First-principles data

Q: What does r2SCAN+rVV10 give for the (011) facet of BaSrSiS4 [P21/m, no. 11]?
A: The surface energy γ is 0.5 J/m².

Task: estimate the r²SCAN result for the (211) facet of Dy4NiZn [F-43m, no. 216] (NSP calculation).
Answer: surface energy γ 1.2 J/m²

Q: What does r²SCAN give for the (301) facet of Mn12Ge5 [I4/m, no. 87] (remark: perhaps lowered by a distortion)?
A: The surface energy γ is 1.3 J/m².

Task: estimate the r²SCAN result for the (210) facet of LiSrSb [Pnma, no. 62].
Answer: surface energy γ 0.6 J/m²

Q: What does r²SCAN give for the (100) facet of CsCl-type MnZn?
A: The surface energy γ is 1.7 J/m².

Task: estimate the r2SCAN+rVV10 result for the (0001) facet of ZrP2O6F2 [P-3m1, no. 164].
Answer: surface energy γ 0.1 J/m²

Q: What does r2SCAN+rVV10 give for the (210) facet of Pb3CdSe4 [Pm-3m, no. 221]?
A: The surface energy γ is 0.4 J/m².

Q: What does r²SCAN give for the (112) facet of ZrCr2 [Cmcm, no. 63]?
A: The surface energy γ is 2.0 J/m².